DFT results

FePd2Ni6(0 1 0) in #12, 7.1 Å thick | HSE06 hybrid DFT (remark: doubtful: it includes the strain energy of another functional's geometry) | E_surf: 1.6 J/m^2
TaAu4(1 1 0) in #139, 6.2 Å thick | EAM (force field) | E_surf: 1.1 J/m^2
Ti4InSiC2(11-20) in #187, 7.7 Å thick | HSE06 hybrid DFT (remark: doubtful: it includes the strain energy of another functional's geometry) | E_surf: 2.4 J/m^2
SrIrNiSb2 in P4/nmm, (100) surface, 6.8 Å film | DFT (PBEsol) | E_surf: 0.9 J/m^2
HfTi2Se(0 1 0) in #63, 14.6 Å thick | rev-vdW-DF2 (remark: doubtful: it includes the strain energy of another functional's geometry) | E_surf: 2.3 J/m^2
PtAuAg2 in P-6m2, (11-20) surface, 7.0 Å film | MACE-MPA-0 (machine-learned potential) | E_surf: 1.1 J/m^2
TiNb2Mo3(1 1 0) in #123, 9.0 Å thick | r2SCAN meta-GGA | E_surf: 2.5 J/m^2
RuRh3(1 0 0) in #139, 3.8 Å thick | WC (remark: doubtful: it includes the strain energy of another functional's geometry) | E_surf: 2.8 J/m^2
PZO(1 0 0) in #14, 13.9 Å thick | r2SCAN+rVV10 | E_surf: 0.6 J/m^2
Sc3HfPd4(11-20) in #166, 6.9 Å thick | r2SCAN meta-GGA | E_surf: 1.3 J/m^2
RuRhCoAl3 in P3m1, (11-20) surface, 4.1 Å film | r2SCAN+rVV10 (remark: doubtful: it includes the strain energy of another functional's geometry) | E_surf: 2.6 J/m^2
PtAl3(0 1 0) in #62, 11.5 Å thick | DFT (PBEsol) | E_surf: 1.6 J/m^2